First-principles data

compound  symmetry  system  method  remark  result
aqueous [Cu(C2H3O2)(OH)]⁻  -  linear, singlet, ligand bound by 1 carboxyl O; ligand, in any protonation state: acetate  ωB97M-V/SMD//B3LYP-D4 with no outer waters  -  HOMO eigenvalue -8.567 eV; E(LUMO) (may correspond to a diffuse state) 0.891 eV; solvation free energy (continuum model) -261.9 kJ mol⁻¹; μ (center-of-mass origin) 5.10 D
bare (001) surface of C54-TiSi$_{2}$  -  surface Ti atom (bonded to 8 Si, and to Cl and Ta of the adsorbate; level with the adsorbate-free surface's top heavy atom; one of 2 alike) beside reacted TaCl5 (split into Cl4Ta (on Si and Ti) and Cl (on Ti)), surface coverage 0.64 nm⁻²  r2SCAN+rVV10  the thin slab distorts; the surface is metastable, as it has a lower form; other products may be lower  smallest bond length d(Ti–Si) 2.57 Å; maximum Ti–Si bond length 2.87 Å; r(Ti_surf–Cl_ads) 2.43 Å; r(Ti_surf–Ta_ads) 3.08 Å
hexagonal ReB$_{2}$  -  r2SCAN lattice parameters and atomic positions  HSE06 + Boltzmann transport with a constant mean free path  the same calculation in r2SCAN missed its lab check; the mean Hall coefficient's sign depends on the scattering that is assumed; so anisotropic that a polycrystal's value can lie far from the mean  ordinary R$_{H}$ (B ∥ a, B → 0, 295 K) 1.67 ×10⁻¹⁰ m³/C; low-field ordinary Hall coefficient R$_{H}$ at 295 K for B ∥ c -2.64 ×10⁻¹⁰ m³/C; direction-averaged ordinary low-field Hall coefficient R$_{H}$ at 295 K (negative for electrons) 0.234 ×10⁻¹⁰ m³/C
bare rutile TiO2(110)  -  reaction Ti(CH3COO)3* + CH3COOH(g) → Ti(CH3COO)4* + H* (on O) at a top Ti atom (originally bonded to 5 O), 1.15 nm² cell  rev-vdW-DF2//r2SCAN+rVV10  not checked against measurements; a state may be metastable; crowded by its periodic images; sensitive to the slab's thickness  reaction energy of the ligand's uptake -0.60 eV
amorphous SiN:H network in which H makes up 20% of the atoms (Si$_{44}$N$_{62}$H$_{26}$ cell)  -  one Kr atom, in the transition state at the diffusion bottleneck of one model cell, within a ring of 8 silicon and 8 nitrogen atoms, centred 1.32 Å from the nearest atom of the undistorted glass, with a closest contact of 2.33 Å between Kr and H  r2SCAN+rVV10  the glass is a bond-switching model  Bader charge on Kr -0.02 e; max. glass-atom displacement 1.16 Å; deformation energy of the glass 1.28 eV
clean Mo(110)  -  band of the scissor of NH2 bonded to two Mo (one mode per cell) at the reacting site after the step NH3 → NH2* + H* (NH3 dissociates at a bond to H), 1.1 nm² per periodic cell  PBEsol  such values missed their lab check in r2SCAN+rVV10; the product may have lower forms  harmonic vibrational frequency 1465 cm⁻¹
Ge–H oxidation reaction of Ge(OH)$_{3}$-H with the HO$_{2}$⁻ ion in aqueous solution  -  1 M etchant, +3 explicit H2O, multi-step oxidation  DLPNO-CCSD(T)/CBS//B3LYP-D4 plus ωB97M-V/SMD solvation  this method missed its lab check; the change with temperature is unreliable; ωB97M-V's barriers for Ge and SiGe are far above those from measured etch rates  log10 of the reaction rate per bond in 1/s from the Eyring equation at 80 °C with 1 M etchant -1.8
wurtzite GaN  P6$_{3}$mc  As at the Ga position (As$_{Ga}$)  r²SCAN  this charge state isn't settled  Bader charge of the As atom in charge state +2 2.23 e; Bader charge of the As atom in charge state 0 1.33 e
gaseous MgCl(NCO)  -  name: chloro(isocyanato)magnesium  ωB97M-V//ωB97X-D3(BJ)  -  Mg 3s character of the excess-electron orbital in the relaxed anion 63 %; Cl 3p character of the excess-electron orbital in the relaxed anion 6 %; portion of the geometry-optimised anion's extra-electron orbital falling outside the shells occupied in the free atoms 24 %; r.m.s. radius of the attached electron's orbital in the geometry-optimised anion 2.3 Å
low quartz (SiO$_{2}$)  -  Sn-vacancy pair (Sn$_{Si}$–Va$_{O}$), total magnetic moment 1 μB for q = -1 and 0 μB for q = -2  HISS  the same atoms are lower as another defect; this method missed its lab check  (-1/-2) double acceptor level above the valence band 7.97 eV; (-1/-2) double acceptor level below the conduction band 1.00 eV
hydroxylated monoclinic ZrO$_{2}$ ($\bar{1}$11) surface with a bridging OH density of 4.5 nm⁻²  -  reaction O-H* + Hf(NMe2)4 → O-Hf(NMe2)3* + HNMe2 (Hf(NMe2)4 = tetrakis(dimethylamido)hafnium) at a full inhibitor layer of bis(dimethylamino)dimethylsilane (bound by SiMe2(NMe2)2 + H* → SiC4H12N* + C2H7N; 2.3 per nm²), less one molecule per cell,, 1.33 nm² periodic slab, gas held at 10 Pa  transition-state theory on rev-vdW-DF2//r2SCAN+rVV10  not checked against measurements; with estimated vibrations  activation energy for reaction out of the adsorbed state from the Arrhenius equation at 250 °C 0.46 eV; log10[k(250 °C)/s⁻¹] for the adsorbed precursor state reacting 8.6; log10 k$_{r}$ (reverse reaction, k$_{r}$ in s⁻¹) at 250 °C 9.2; log10 of the fraction of impinging molecules that react at 250 °C -3.3
porous organosilicate glass (SiCOH) with two methyl groups to three Si (modelled as Si27C18O45H54)  -  reaction Si-CH3 + HCl → Si-Cl + CH4 of one molecule with one Si-CH3 bond, at one 1.84 Å bond picked for a low transition state, with the attacked Si bonded to O at 1.61, O at 1.63, O at 1.63 and C at 1.84 Å, and the leaving C to 3 H and 1 Si at angles of 111°, 111° and 112° to the bond  r2SCAN+rVV10  this method missed its lab check on reaction energies; the glass is a bond-switching model  reaction energy ΔE (from the isolated molecule and bare glass, byproduct released as gas, negative if favorable) -1.09 eV
antipolar orthorhombic (Pbca) HfO2 with In on 18.8% of the cation sites and compensating vacancies on 4.69% of the O sites  -  stress-free, one quasi-random Hf26In6O61 cell  PBEsol  not checked against measurements  total energy difference with respect to the polar Pca2_1 polymorph -2.7 meV per formula unit
amorphous HfO$_{2}$ surface with an OH density of 6.7 nm⁻²  -  reaction O-H* + HfCl4 → O-HfCl3* + HCl at a full inhibitor layer of iodoethane (bound by EtI → C2H5* + I*; 1.7 per nm²), 1.19 nm² periodic slab, gas held at 10 Pa  transition-state theory on rev-vdW-DF2//r2SCAN+rVV10  not checked against measurements; one patch of a glass that a learned potential made; with estimated vibrations  activation energy for reaction out of the adsorbed state from the Arrhenius equation at 250 °C 0.99 eV; log10[k(250 °C)/s⁻¹] for the adsorbed precursor state reacting 3.5; log10 k$_{r}$ (reverse reaction, k$_{r}$ in s⁻¹) at 250 °C 9.6; log10 of the fraction of impinging molecules that react at 250 °C -1.5
β-Si3N4(0001) with 6.0 NH2 and 6.0 NH per nm²  -  surface N atom (bonded to 3 H and Si; donating an H bond to Cl, donating an H bond to N; level with the adsorbate-free surface's top heavy atom) beside intact adsorbed TaCl5, coverage 0.67 per nm²  r2SCAN+rVV10  a bond of the surface opens  smallest bond length d(N–H) 1.02 Å; maximum N–H bond length 1.06 Å; N–Si bond length 1.83 Å; length of the hydrogen bond donated to chlorine, measured between H and the acceptor 2.14 Å; length of the hydrogen bond donated to nitrogen, measured between H and the acceptor 1.75 Å
HfO$_{2}$ in the monoclinic P21/c phase with cation-site fractions of 6.25% Al and 6.25% Y and a compensating O-site vacancy fraction of 3.12%  -  fully relaxed Hf$_{28}$Al$_{2}$Y$_{2}$O$_{62}$ supercell, one special quasi-random structure  r2SCAN+rVV10  -  effective CN of Al 5.2; mean bond length at Al sites 1.910 Å; effective CN of Hf 6.5; mean bond length at Hf sites 2.117 Å; effective CN of Y 6.8; mean bond length at Y sites 2.256 Å
electron-impact dissociative attachment of IrS$_{2}$ gas forming IrS and S⁻  -  -  PBE0-D3(BJ)//ωB97X-D3(BJ)  not checked against measurements  thermodynamic threshold energy at 0 K 2.02 eV
Sc + Ti system (two neutral atoms in free space)  -  minimum-energy electronic state among those found  scalar-relativistic r2SCAN  -  energy spacing of the two most stable electronic configurations identified at an interatomic distance of 1.2 Å 0.08 eV; energy spacing of the two most stable electronic configurations identified at an interatomic distance of 1.3 Å 0.09 eV; energy spacing of the two most stable electronic configurations identified at an interatomic distance of 1.4 Å 0.22 eV; energy spacing of the two most stable electronic configurations identified at an interatomic distance of 1.5 Å 0.34 eV; energy spacing of the two most stable electronic configurations identified at an interatomic distance of 1.6 Å 0.27 eV; energy spacing of the two most stable electronic configurations identified at an interatomic distance of 1.8 Å 0.03 eV
Pt  Fm-3m  free-standing 1.81 nm thick (111) film, 8 atomic layers  r2SCAN on rescaled PBEsol geometries  -  DOS at E$_{F}$ 2.06 states/(eV atom)
AlMe2(OiPr) adsorbed on Si0.5Ge0.5(100), with OH on each dimer's Si and H on its Ge, on alternate sides of the row  -  molecular adsorption, coverage 0.82 nm⁻²  RPBE-D3//r2SCAN+rVV10  not checked against measurements; one random arrangement of the alloy; counts from the monomer, though the vapour can be largely dimers; at best metastable, as a reacted form is lower in r2SCAN+rVV10  electronic adsorption energy ΔE$_{ads}$, exothermic negative -1.09 eV
gaseous V(O)H2  -  name: dihydridooxovanadium  ωB97M-V//ωB97X-D3(BJ)  -  V 3d weight in the hole orbital created by vertical ionization 88 %; V 4s weight in the hole orbital created by vertical ionization 6 %; hole-orbital RMS radius (vertical ionisation) 1.0 Å
intermediate formed when MoO2Br2 undergoes gas-phase ligand exchange with AlCl3 to yield MoO2BrCl and AlBrCl2  -  singlet spin state, old bonds retained alongside the new  ωB97X-D3(BJ)  -  r(Al–Br) for the bond made in the reaction 2.39 Å; Mayer bond index of the Al-Br bond that the reaction creates 0.68
gas-phase reaction MoO2I2 → MoO2I + I  -  -  r2SCAN+rVV10//PBE0-D3(BJ)  not checked against measurements  reaction enthalpy at 298 K 295.6 kJ mol⁻¹
amorphous InGaZnO_x (In/Ga/Zn molar ratio 2/1/2)  -  O atom (neighbours Zn at 1.93 Å (which has 5 O), Zn at 1.95 Å (4 O), Zn at 1.97 Å (4 O)), quenched sample no. 4, free of defects  LAK ΔSCF on r2SCAN geometries  not checked against measurements; a learned potential made the glass  O 1s core-level binding energy shift relative to the O average in the defect-free film 0.04 eV
amorphous In-Ga-Zn oxide (In:Ga:Zn = 2:2:1)  -  O atom (bonded to 2 In and 1 Ga; 3.05 Å from the defect) at interstitial H (charge -1; as H on metal; nearest metals In at 1.9 Å, In at 2.0 Å, Ga at 2.6 Å, Ga at 3.1 Å and In at 3.1 Å)  LAK on r2SCAN geometries  such values missed their lab check; a learned potential made the glass; usually not the lowest form at this charge  electric quadrupole coupling constant C_Q of the O-17 nucleus 5.06 MHz
Ta  Im$\bar{3}$m  randomly located hydrogen interstitial defects (H_i), 12.0 defects per 100 lattice sites  PBEsol  -  theoretical density 16.8 g/cm^3; volumetric strain with respect to the ideal crystal with an equal number of sites (error bar of at least 0.5 percentage points) 1.9 %
near-interfacial V_O defect with one N atom added, a-SiO$_{2}$ on a-InGaZnO$_{4}$  -  1.3 Å deep in a-InGaZnO$_{4}$, measured from interface 1  HSE06  one site in one model; this method missed its lab check  isotropic N-14 hyperfine coupling constant of the atom with the largest spin density, charge state +2 42.4 MHz
clean (10$\bar{1}$0) surface of AlN  -  O atom (bonded to H and C, and to Al of the surface) of intact adsorbed EtOH, surface coverage 1.08 nm⁻²  HSE06 ΔSCF on r2SCAN+rVV10 geometries  its lab check passed, but had no case like this; at best metastable, as a reacted form is lower  oxygen 1s ionisation energy referred to the adsorbate-free surface's vacuum level after calibration against a single measured line 539.64 eV
InGaZnO$_{4}$ (amorphous, low density, 4.75 g/cm³)  -  Ga atom (neighbours O at 1.82, 1.83, 1.83 and 1.84 Å; nearest metal Zn at 2.73 Å), quenched sample no. 3, free of defects  r2SCAN ΔSCF  not checked against measurements; a learned potential made the glass  Ga 2p core-level binding energy shift relative to the Ga average in the defect-free film -0.33 eV
thermal ALD of Rh on Rh(111) from [RhCl(PF3)2]2, then AlH3(N(CH3)3)  -  doses: 10 Pa for 2 s then 100 Pa for 10 s, with 5 s purges  a mean-field microkinetic model on r2SCAN+rVV10//rev-vdW-DF2 (worse than guessing on published processes)  this model missed its lab check; saturation is unsure, as dense layers rebuild the surface; the slab's lower magnetic state isn't used; growth, off the film's composition, with solid RhAl favoured; the co-reactant alone keeps depositing its own metal; the outcome rests on a by-product's vapour pressure, which is very unsure  net Rh atom uptake per ALD cycle at 300 °C 13 atoms/nm²
the gas-phase protolysis MoO2F2 + HCl → MoO2ClF + HF  -  -  PW6B95-D3(BJ)//ωB97X-D3(BJ)  the same calculation in ωB97M-V missed its lab check on transition metals' reaction enthalpies  enthalpy of reaction at 298 K -2.0 kJ mol⁻¹
V_O defect in amorphous In-Ga-Zn oxide, In/Ga/Zn = 5/1/3  -  N = 168 atoms, sample 3  r2SCAN + transition-state theory  a learned potential made the glass; not checked against measurements  log10 of the defect diffusion coefficient in cm²/s for charge state +2 at 100 °C -21.7; log10 of the defect diffusion coefficient in cm²/s for charge state +2 at 200 °C -17.2; log10 of the defect diffusion coefficient in cm²/s for charge state +2 at 300 °C -14.3; log10 of the defect diffusion coefficient in cm²/s for charge state +2 at 400 °C -12.2